Calculated properties

crystal & symmetry & system & functional & remark & result \\
\hline
monoclinic HfO2 & - & F(i) defect, ground-state configuration along the migration path & PBEsol & not checked against measurements & lowest of the three principal elastic dipole components, charge -1, Fermi level pinned to the VBM (positive = lattice dilation) 1.3 eV; P2 (principal elastic dipole components ordered P1 ≤ P2 ≤ P3, positive = expansive), q = -1, EF = E_VBM 5.7 eV; largest eigenvalue of the defect force-dipole tensor at charge -1, with the Fermi level at the valence band edge (positive when the defect expands the lattice) 8.2 eV \\
A-type La2O3 & - & N(O)–v(La) center, minimum-energy configuration at every charge state & HSE06 & not checked against measurements & lowest of the three principal elastic dipole components, charge +2, Fermi level pinned to the VBM (positive = lattice dilation) 2.9 eV; P2 (principal elastic dipole components ordered P1 ≤ P2 ≤ P3, positive = expansive), q = +2, EF = E_VBM 3.8 eV; largest eigenvalue of the defect force-dipole tensor at charge +2, with the Fermi level at the valence band edge (positive when the defect expands the lattice) 8.8 eV \\
α-Al2O3 & - & N(i) defect, ground-state configuration along the migration path & r²SCAN & depends on the cell's size; not checked against measurements & lowest of the three principal elastic dipole components, charge +3, Fermi level pinned to the VBM (positive = lattice dilation) 2.6 eV; P2 (principal elastic dipole components ordered P1 ≤ P2 ≤ P3, positive = expansive), q = +3, EF = E_VBM 2.6 eV; largest eigenvalue of the defect force-dipole tensor at charge +3, with the Fermi level at the valence band edge (positive when the defect expands the lattice) 47.4 eV \\
cubic Y2O3 & Ia-3 & N on O's site, in its lowest form at each charge & r²SCAN & the supercell may bias an open shell's anisotropy; not checked against measurements & lowest of the three principal elastic dipole components, charge +2, Fermi level pinned to the VBM (positive = lattice dilation) -0.3 eV; P2 (principal elastic dipole components ordered P1 ≤ P2 ≤ P3, positive = expansive), q = +2, EF = E_VBM 4.6 eV; largest eigenvalue of the defect force-dipole tensor at charge +2, with the Fermi level at the valence band edge (positive when the defect expands the lattice) 10.5 eV \\